Formula & Symmetry & System & Method & Remark & E_vac − E_CBM [eV] & expt. \\
\hline
TlKCl₄(001) & I4₁/a & slab thickness = 11.3 Å & DFT (PBEsol) & - & 5.10 & - \\
alpha-ReCsO₄(001) & - & slab thickness = 14.7 Å & r²SCAN+rVV10 & - & 3.19 & - \\
TiNa₂O₃ & - & thin film exposing the (001) face, around 8 Å in thickness & HSEsol & - & 1.21 & - \\
Cd2HgZn2S5 & Cm & (010) surface, 6.0 Å film & HSEsol & - & 3.83 & - \\
Zn₂HgS₃(11-20) & R3m & slab thickness = 7.8 Å & HSEsol & - & 3.95 & - \\
In₂ScN₃(11-20) & P3m1 & slab thickness = 5.2 Å & DFT (PBEsol) & - & 3.88 & - \\
ScRbS₂(11-20) & R-3m & slab thickness = 9.5 Å & DFT-LDA & - & 2.98 & - \\
Ag₂ThNa₂Se₄(001) & C2/m & slab thickness = 13.9 Å & vdW-DF2 & - & 3.09 & - \\
TaSr₂RbO₅(010) & Immm & slab thickness = 12.5 Å & HSE12s & - & 2.73 & - \\
AgAt(110) & F-43m & slab thickness = 9.4 Å & HLE17 & - & 4.79 & - \\
YSeF(10-10) & P6₃/mmc & slab thickness = 10.5 Å & DFT (PBEsol) & - & 4.38 & - \\
ordered Sc₀.₂In₀.₈N & - & thin film exposing the (100) face, film thickness ~7 Å, {310}-oriented with respect to the parent cubic axes & HSE06 hybrid DFT & - & 4.07 & - \\
Cu₂MgSiSe₄(100) & I-42m & slab thickness = 8.5 Å & DFT (PBEsol) & doubtful: the cells may differ in a second way, such as a distortion that only some of them made, so their differences needn't come from the stated change & 4.52 & - \\
BaYCuSe3 & P21/m & (010) surface, 8.2 Å film & r2SCAN meta-GGA & - & 2.82 & - \\
PtHfS₃Se & - & P_Se in a sheet, 25% P-doped & HSEsol & doubtful & 5.32 & - \\
Sn₄CdSe₅(110) & I4/m & slab thickness = 13.2 Å & DFT (PBEsol) & - & 3.85 & - \\
ordered In₀.₇₅Al₀.₂₅As(11-20) & P3m1 & slab thickness = 10.5 Å & r2SCAN meta-GGA & - & 3.96 & - \\
ordered PbS₀.₂Se₀.₆Te₀.₂(100) & I4mm & slab thickness = 8.7 Å & r2SCAN meta-GGA & - & 3.50 & - \\
Na2ScO6I & R-3 & (11-20) surface, 11.0 Å film & r²SCAN+D3(BJ) & - & 5.12 & - \\
ZnPS₃ & - & neutral V_P in a sheet, cell size N_atoms = 30 & DFT (PBEsol) & doubtful & 4.82 & - \\
AgScF₄(010) & P2₁/c & slab thickness = 5.2 Å & HISS & - & 2.47 & - \\
ZnPSeS₂ & C2/m & two-dimensional (2D) nanosheet, 1-layer-thick film & HISS+SOC & - & 3.28 & - \\
HgRbBr₃(001) & C2/m & slab thickness = 10.2 Å & r2SCAN meta-GGA & - & 3.76 & - \\
Al₂Te₃(010) & Cc & slab thickness = 6.3 Å & LAK & - & 3.94 & - \\
Ga₂InB₂P₅(11-20) & R3m & slab thickness = 3.6 Å & DFT-LDA & - & 4.18 & - \\
RbLi2SbBr6 & R-3 & (10-10) surface, 7.9 Å film & HSE06 hybrid DFT & - & 4.28 & - \\
CrSnO4 & I-4m2 & (100) surface, 3.8 Å film & r²SCAN+rVV10 & - & 6.03 & - \\
TiO₂-II(110) & - & slab thickness = 3.5 Å & vdW-DF-C09 & - & 4.28 & TiO2 (phase not stated): electron affinity = 4.8 eV (single crystal, (110) face, derived from measured work function minus bulk Fermi level depth, UPS and conductivity) \\
HfSi₂C₃(100) & Imm2 & slab thickness = 6.4 Å & DFT (PBEsol) & - & 3.47 & - \\
SnTiHf₂S₈ & C2/m & two-dimensional (2D) nanosheet, 1-layer-thick film & r2SCAN meta-GGA & - & 5.77 & - \\
celestine (SrSO4) & Pnma & (001) surface, 3.4 Å film & DFT (PBEsol) & - & 2.15 & - \\
In₂Te₅ & C2/m & two-dimensional (2D) nanosheet, layer count 4 & r²SCAN+D3(BJ) & - & 4.10 & - \\